[PBEsol at r2SCAN's lattice] cubic cadmium telluride, defect pair of a F-for-Te substitution and a Cd-site vacancy, Cs-symmetric defect, net charge -1: F–Cd separation averaged over 2 neighbours of the defect's fluorine atom (64-site supercell, single-k-point sampling) = 2.213 angstrom